We ran r2SCAN on GdSeF in P4/nmm and found that its distance between the nearest gadolinium and fluorine atoms is 2.50 Å and its distance between the nearest gadolinium and selenium atoms is 2.95 Å.

When Ba2CaV2O8 in R-3m is calculated with r2SCAN, the distance between the nearest vanadium and oxygen atoms is 1.67 Å, the distance between the nearest barium and oxygen atoms is 2.47 Å and the distance between the nearest calcium and oxygen atoms is 2.57 Å.

When Ag4YSr3 in P4/mmm is calculated with r2SCAN, the nearest-neighbour spacing d(Ag–Ag) is 3.09 Å, the distance between the nearest yttrium and silver atoms is 3.11 Å and the distance between the nearest strontium and silver atoms is 3.34 Å.

We ran r2SCAN on AgPd9Fe2 in P4/mmm and found that its distance between the nearest iron and palladium atoms is 2.66 Å, its nearest-neighbour spacing d(Pd–Pd) is 2.71 Å and its distance between the nearest palladium and silver atoms is 2.76 Å.